DFT results

Within r2SCAN, Ni3Ir (space group I4/mmm, #139) is found to have a sizes of spin moments (with spin-orbit coupling, Ir) of 0.69 μB and a net spin moment (with spin-orbit coupling) of 2.87 μB per formula unit. SrCePd2Sn4 (space group Amm2, #38) was studied in r2SCAN, where its sizes of spin moments (with spin-orbit coupling, Ce) equals 1.07 μB.